Simulation summary

compound; method; remark; result
beryllium deposited on zinc selenide (001); r²SCAN with HSE06 band edges; "this method failed a lab check: a barrier's change between two contacts on one III–V crystal; this method failed a lab check: a barrier's change between two nitrides or other such compounds on Si or Ge"; "barrier height ΦBn 0.875 eV; barrier height ΦBp 1.42 eV"
Cd3Ti gate electrode on a-HfO2; r²SCAN with HSE06 band edges; "a learned potential made the glass; doubtful"; barrier height ΦBp 4.30 eV